According to DFT-r2SCAN, silicon monoxide (P2_1, No. 4) has a net magnetic moment μ of 0.0 Bohr magnetons per atom.

At the optB86b-vdW level, NaBiO2 (Fdd2) shows a net magnetic moment μ of 0.0 Bohr magnetons per atom.

According to r²SCAN+U, FeVO3 (P-1) has a net magnetic moment μ of 0.0 Bohr magnetons per atom. When FeVO3 (phase not stated) is measured, the saturation moment per atom is 0.03 μB (4.2 K, at 11 kG, weak net moment, vibrating coil magnetometer).

At the r²SCAN+U level, ZnFeScO4 (P4122) shows a net magnetic moment μ of 0.0 Bohr magnetons per atom.

At the DFT-r2SCAN level, AgV2La (Pmma, No. 51) shows a net magnetic moment μ of 0.1 Bohr magnetons per atom.

At the DFT-r2SCAN level, ZnHgF4 (Cmc2_1, No. 36) shows a net magnetic moment μ of 0.0 Bohr magnetons per atom.

At the DFT-r2SCAN level, Co4Mn2SiAs (P4/mmm, No. 123) shows a net magnetic moment μ of 1.4 Bohr magnetons per atom.

According to DFT-r2SCAN, Sr3GeO4 (Pa-3) has a net magnetic moment μ of 0.0 Bohr magnetons per atom.

At the DFT-r2SCAN level, Sn4Ga3Ni3 (Im-3m, No. 229) shows a net magnetic moment μ of 0.0 Bohr magnetons per atom.

At the r²SCAN+rVV10 level, As2Te3 (P63cm) shows a net magnetic moment μ of 0.0 Bohr magnetons per atom.

At the r²SCAN+rVV10 level, AlAu6P3 (P-3, No. 147) shows a net magnetic moment μ of 0.0 Bohr magnetons per atom.

According to DFT-r2SCAN, Yb2LaN3 (P-3m1, No. 164) has a net magnetic moment μ of 0.0 Bohr magnetons per atom.

At the DFT-r2SCAN level, Zn3PtPdIrCoCr (P4mm, No. 99) shows a net magnetic moment μ of 0.4 Bohr magnetons per atom.

According to DFT-r2SCAN, NbAg2O3 (R-3, No. 148) has a net magnetic moment μ of 0.0 Bohr magnetons per atom.

According to DFT-r2SCAN, AgCu2Pd3Ni2 (P-4m2, No. 115) has a net magnetic moment μ of 0.3 Bohr magnetons per atom.

According to DFT-r2SCAN, FeZr6Hf25C32 (Pm-3m, No. 221) has a net magnetic moment μ of 0.0 Bohr magnetons per atom.

At the DFT-r2SCAN level, Th2AsS (R-3m, No. 166) shows a net magnetic moment μ of 0.0 Bohr magnetons per atom.

According to DFT-r2SCAN, MoMgO (Ima2, No. 46) has a net magnetic moment μ of 0.1 Bohr magnetons per atom.

According to DFT-r2SCAN, CaBi2SiO6 (Cc) has a net magnetic moment μ of 0.0 Bohr magnetons per atom.

At the DFT-r2SCAN level, Cu5AlO4 (P-1) shows a net magnetic moment μ of 0.0 Bohr magnetons per atom.

At the DFT-r2SCAN level, SnPb2ZnSr3 (Imm2, No. 44) shows a net magnetic moment μ of 0.0 Bohr magnetons per atom.

At the DFT-r2SCAN level, Ti2SiO6 (P1) shows a net magnetic moment μ of 0.0 Bohr magnetons per atom.

According to r²SCAN+U, Mg2MnSc2V3O2(PO4)4(OH)F (P1) has a net magnetic moment μ of 0.0 Bohr magnetons per atom.

At the DFT-r2SCAN level, Li2AlNF2 (P4/nmm) shows a net magnetic moment μ of 0.0 Bohr magnetons per atom.

According to HSEsol, BaAgAs (P63/mmc) has a net magnetic moment μ of 0.0 Bohr magnetons per atom.

At the r²SCAN+rVV10 level, Ni2HfZrS6 (P-3m1) (remark: the magnetic order is undecided) shows a net magnetic moment μ of 0.1 Bohr magnetons per atom.

According to DFT-r2SCAN, Tl2CoF6 (F-43m) has a net magnetic moment μ of 0.0 Bohr magnetons per atom.

According to DFT-r2SCAN, Be2La2GeAs (P6_3mc, No. 186) has a net magnetic moment μ of 0.0 Bohr magnetons per atom.

At the r²SCAN+rVV10 level, SnS3 (P-3, No. 147) shows a net magnetic moment μ of 0.0 Bohr magnetons per atom.

At the r²SCAN+rVV10 level, AgGa4P3Se2 (I-4m2) shows a net magnetic moment μ of 0.0 Bohr magnetons per atom.

According to DFT-r2SCAN, Fe2TiS4 (P-3m1) (remark: the magnetic order is undecided) has a net magnetic moment μ of 0.0 Bohr magnetons per atom.

According to DFT-r2SCAN, Co4LaGe6 (I-42m, No. 121) has a net magnetic moment μ of 0.0 Bohr magnetons per atom.